DFT results

According to r2SCAN+rVV10, Fd-3m ZnGa2O4(100) on Fm-3m Rh(100) (remark: carriers leaked into the film; this method missed its lab check) has an electronic permittivity of the film along the normal of 3.89.